Simulation summary

According to HSE06, an Au-on-Hf substitution in HfZrO₄ in Pc (spin-polarized, total moment 0 μB at charge state -3 and 1 μB at charge state -4) (remark: it has rearranged away from the named sites; one charge is never the lowest (negative U); the host also self-traps holes; such values missed their lab check) has a spectral width of the emission at T = 0 K (h⁺ capture, initial q = -4) of 0.45 eV.

At the HISS level, a Tc-on-Al substitution in alpha-Al₂O₃ (spin-polarized, total moment 2 μB at charge state 0 and 1 μB at charge state -1) (remark: such values missed their lab check) shows a spectral width of the emission at T = 0 K (e⁻ capture, initial q = 0) of 0.74 eV and a spectral width of the emission at T = 0 K (h⁺ capture, initial q = -1) of 0.74 eV.

At the r²SCAN level, a Ga antisite on the P site in 3C-GaP (spin-polarized, total moment 1 μB at charge state -1 and 0 μB at charge state -2) (remark: such values missed their lab check) shows a spectral width of the emission at T = 0 K (e⁻ capture, initial q = -1) of 0.18 eV and a spectral width of the emission at T = 0 K (h⁺ capture, initial q = -2) of 0.15 eV.

According to HISS, an As self-interstitial in zinc-blende GaAs in F4̄3m (spin-polarized, total moment 0 μB at charge state +1 and 1 μB at charge state 0, not the lowest-energy structure but a metastable one at charge state +1) (remark: such values missed their lab check) has a spectral width of the emission at T = 0 K (e⁻ capture, initial q = +1) of 0.09 eV and a spectral width of the emission at T = 0 K (h⁺ capture, initial q = 0) of 0.11 eV.

According to HISS, a Ti-on-Ga substitution in monoclinic Ga₂O₃ (Ga site surrounded by 6 O atoms averaging 2.00 Å away, m_tot(q = +1) = 0 μB, m_tot(q = 0) = 1 μB) (remark: the host also self-traps holes; such values missed their lab check) has a spectral width of the emission at T = 0 K (h⁺ capture, initial q = 0) of 0.61 eV.

At the DD-r2SCAN level, a vacant As site in zinc-blende AlAs in F4̄3m (spin-polarized, total moment 1 μB at charge state +2 and 0 μB at charge state +1) (remark: one charge is never the lowest (negative U); such values missed their lab check) shows a spectral width of the emission at T = 0 K (e⁻ capture, initial q = +2) of 0.23 eV.

At the DD-r2SCAN level, a N-on-O substitution in C-type Y₂O₃ (spin-polarized, total moment 2 μB at charge state +3 and 1 μB at charge state +2) (remark: it has rearranged away from the named sites; one charge is never the lowest (negative U); such values missed their lab check) shows a spectral width of the emission at T = 0 K (e⁻ capture, initial q = +3) of 0.59 eV.

At the DD-r2SCAN level, a W interstitial in m-HfO₂ (spin-polarized, total moment 0 μB at charge state +4 and 1 μB at charge state +3) (remark: the spin is unsure; a lower electronic state was found; an unsure charge correction; such values missed their lab check) shows a spectral width of the emission at T = 0 K (e⁻ capture, initial q = +4) of 0.51 eV.

At the HISS level, an As-on-O substitution in monoclinic ZrO₂ in P2₁/c (O site type: 3 × Zr at mean 2.09 Å, spin polarization 0 μB at q = +3 and 1 μB at q = +2, metastable minimum used for q = +3) (remark: it has rearranged away from the named sites; one charge is never the lowest (negative U); the host also self-traps holes; such values missed their lab check) shows a spectral width of the emission at T = 0 K (h⁺ capture, initial q = +2) of 0.42 eV.

At the DD-r2SCAN level, a Tc-on-Al substitution in wurtzite AlN (spin-polarized, total moment 2 μB at charge state +2 and 1 μB at charge state +1) (remark: such values missed their lab check) shows a spectral width of the emission at T = 0 K (e⁻ capture, initial q = +2) of 0.49 eV and a spectral width of the emission at T = 0 K (h⁺ capture, initial q = +1) of 0.50 eV.

At the r²SCAN level, the complex formed by a vacant Ga site and an Al-on-Ga substitution in wurtzite GaN in P6₃mc (spin-polarized, total moment 2 μB at charge state +1 and 3 μB at charge state 0, not the lowest-energy structure but a metastable one at charge state +1) (remark: may be a broken-symmetry spin state; the spin is unsure; such values missed their lab check) shows a spectral width of the emission at T = 0 K (e⁻ capture, initial q = +1) of 0.32 eV.

According to HSE06, a Mn-on-Si substitution in 3C-SiC in F4̄3m (spin-polarized, total moment 4 μB at charge state -1 and 5 μB at charge state -2) (remark: such values missed their lab check) has a spectral width of the emission at T = 0 K (h⁺ capture, initial q = -2) of 0.37 eV.

At the HSE06 level, the complex formed by a vacant N site and a Ti-on-Si substitution in β-Si₃N₄ (N site type: 3 × Si at mean 1.73 Å, spin polarization 0 μB at q = -1 and 1 μB at q = -2, metastable minimum used for q = -2) (remark: such values missed their lab check) shows a spectral width of the emission at T = 0 K (e⁻ capture, initial q = -1) of 0.54 eV and a spectral width of the emission at T = 0 K (h⁺ capture, initial q = -2) of 0.54 eV.

According to HSE06, a Cr-on-B substitution in c-BN (spin-polarized, total moment 2 μB at charge state +1 and 3 μB at charge state 0) (remark: such values missed their lab check) has a spectral width of the emission at T = 0 K (h⁺ capture, initial q = 0) of 0.55 eV.

According to HSE06, the complex formed by a H interstitial and a vacant Si site in zinc-blende SiGe in F4̄3m (alloy with ordered site occupancy, spin-only moment 0 μ_B at charge state +1, 1 μ_B at charge state 0) (remark: such values missed their lab check) has a spectral width of the emission at T = 0 K (e⁻ capture, initial q = +1) of 0.10 eV.

According to DD-r2SCAN, a vacant Zn site in zinc-blende ZnS in F4̄3m (spin-polarized, total moment 1 μB at charge state -1 and 0 μB at charge state -2) (remark: one charge is never the lowest (negative U); such values missed their lab check) has a spectral width of the emission at T = 0 K (e⁻ capture, initial q = -1) of 0.25 eV.

According to HSE06, a Re-on-In substitution in ZB InP (spin-polarized, total moment 2 μB at charge state +2 and 1 μB at charge state +1) (remark: such values missed their lab check) has a spectral width of the emission at T = 0 K (e⁻ capture, initial q = +2) of 0.12 eV.

At the HSE06 level, a Pb-on-Cd substitution in zinc-blende CdTe in F4̄3m (spin-polarized, total moment 0 μB at charge state +2 and 1 μB at charge state +1) (remark: such values missed their lab check) shows a spectral width of the emission at T = 0 K (e⁻ capture, initial q = +2) of 0.16 eV.

According to DD-r2SCAN, substitutional Mg in cubic diamond (C) (spin-polarized, total moment 2 μB at charge state 0 and 1 μB at charge state -1) (remark: such values missed their lab check) has a spectral width of the emission at T = 0 K (e⁻ capture, initial q = 0) of 0.26 eV and a spectral width of the emission at T = 0 K (h⁺ capture, initial q = -1) of 0.25 eV.

At the DD-r2SCAN level, Fe on La's site in hexagonal La2O3 in P-3m1 (net spin 5 μB at charge 0 and 4 μB at charge -1) (remark: one vibration describes it poorly; the host also self-traps holes; such values missed their lab check) shows a spectral width of the emission at T = 0 K (h⁺ capture, initial q = -1) of 0.40 eV.

According to DD-r2SCAN, a Fe-on-Sn substitution in rutile SnO₂ in P4₂/mnm (spin-polarized, total moment 3 μB at charge state +1 and 4 μB at charge state 0) (remark: such values missed their lab check) has a spectral width of the emission at T = 0 K (e⁻ capture, initial q = +1) of 0.57 eV.

According to DD-r2SCAN, a vacancy of O in cubic Sc2O3 in Ia-3 (net spin 0 μB at charge +2 and 1 μB at charge +1) (remark: such values missed their lab check) has a spectral width of the emission at T = 0 K (e⁻ capture, initial q = +2) of 0.58 eV and a spectral width of the emission at T = 0 K (h⁺ capture, initial q = +1) of 0.59 eV.

At the HSE06 level, Au on Si's site next to interstitial Cr in diamond cubic Si in Fd-3m (net spin 2 μB at charge +1 and 3 μB at charge 0) (remark: may be a broken-symmetry spin state; such values missed their lab check) shows a spectral width of the emission at T = 0 K (e⁻ capture, initial q = +1) of 0.11 eV and a spectral width of the emission at T = 0 K (h⁺ capture, initial q = 0) of 0.11 eV.

At the HSE06 level, a Mn-on-Hf substitution in zircon-type HfSiO₄ (spin-polarized, total moment 4 μB at charge state -1 and 5 μB at charge state -2) (remark: such values missed their lab check) shows a spectral width of the emission at T = 0 K (e⁻ capture, initial q = -1) of 0.62 eV and a spectral width of the emission at T = 0 K (h⁺ capture, initial q = -2) of 0.52 eV.

At the r²SCAN level, an Ir-on-Ti substitution in rutile (TiO₂) (spin-polarized, total moment 1 μB at charge state 0 and 0 μB at charge state -1) (remark: depends on the cell's size; the host also self-traps holes; such values missed their lab check) shows a spectral width of the emission at T = 0 K (h⁺ capture, initial q = -1) of 0.44 eV.

At the HISS level, vanadium (V, which isn't a vacancy) on Ge's site in rutile GeO2 in P42/mnm (net spin 0 μB at charge +1 and 1 μB at charge 0) (remark: such values missed their lab check) shows a spectral width of the emission at T = 0 K (e⁻ capture, initial q = +1) of 0.65 eV.

At the r²SCAN level, the complex formed by a vacant In site and a Zn-on-In substitution in bixbyite In₂O₃ in Ia3̄ (6-fold O-coordinated In site (mean distance 2.18 Å) and 6-fold O-coordinated In site (mean distance 2.19 Å), total magnetic moment 3 μB for q = +1 and 2 μB for q = 0) (remark: the same atoms are lower as another defect; the spin is unsure; such values missed their lab check) shows a spectral width of the emission at T = 0 K (e⁻ capture, initial q = +1) of 0.32 eV.

According to HSE06, a N-on-S substitution in 2H-WS₂ (spin-polarized, total moment 1 μB at charge state 0 and 0 μB at charge state -1) (remark: such values missed their lab check) has a spectral width of the emission at T = 0 K (e⁻ capture, initial q = 0) of 0.06 eV and a spectral width of the emission at T = 0 K (h⁺ capture, initial q = -1) of 0.05 eV.

According to HSE06, a Ni-on-B substitution in cubic BAs (spin-polarized, total moment 3 μB at charge state 0 and 2 μB at charge state -1) (remark: such values missed their lab check) has a spectral width of the emission at T = 0 K (e⁻ capture, initial q = 0) of 0.13 eV and a spectral width of the emission at T = 0 K (h⁺ capture, initial q = -1) of 0.13 eV.

At the HSE06 level, a Ni-on-Al substitution in rhombohedral perovskite LaAlO₃ (spin-polarized, total moment 1 μB at charge state 0 and 2 μB at charge state -1) (remark: such values missed their lab check) shows a spectral width of the emission at T = 0 K (e⁻ capture, initial q = 0) of 0.60 eV.

At the DD-r2SCAN level, an O-on-Sb substitution in zinc-blende GaSb in F4̄3m (spin-polarized, total moment 1 μB at charge state 0 and 0 μB at charge state -1, not the lowest-energy structure but a metastable one at charge state -1) (remark: one charge is never the lowest (negative U); such values missed their lab check) shows a spectral width of the emission at T = 0 K (h⁺ capture, initial q = -1) of 0.13 eV.